DFT results

[a mean-field microkinetic model on r²SCAN+rVV10//rev-vdW-DF2 (worse than guessing on published processes)] thermal ALD of Rh on Rh(111) from Rh(MeCp)(chd), then CH3CH2I, then H2, doses: 10 Pa for 2 s then 100 Pa for 10 s then 100 Pa for 10 s, with 5 s purges, chd: 1,3-cyclohexadiene (remark: this model missed its lab check; the model has no sink for the precursor's carbon, so any that stays limits growth; the slab's lower magnetic state isn't used; no growth of Rh, with solid C favoured; that may be false, as this functional puts deposition too far uphill): net Rh atom uptake per ALD cycle at 200 °C = 0.00 atoms/nm²